DFT-HSE06 predicts that wurtzite GaN in which Be replaces 12.5% of the cations and 4.17% of the N sites are left vacant for charge compensation (stress-free, one quasi-random Ga42Be6N46 cell) (remark: not checked against measurements) has an ε$_⊥$(0) relative to c at fixed strain of 8.94 and a static dielectric constant parallel to c at constant strain, ε$_∥$^S of 9.90.
rev-vdW-DF2//r2SCAN+rVV10 gives the etch step *AuCl + *Cl → AuCl2(g) (the Au is an adatom, and takes Cl from the terrace) on Au(111) with a terrace Cl coverage of 5.2 nm⁻² (1.16 nm² cell) (remark: not checked against measurements) an E$_a$ of 0.21 eV and a reverse barrier from the adsorbed products of 0.98 eV.